Computed values

According to PBEsol+U, K₄CuAgSbBi in Cm, monoclinic has a ΔE_mix vs. Amm2 K₄Cu₂SbBi and Amm2 K₄Ag₂SbBi of 1.671 meV atom⁻¹.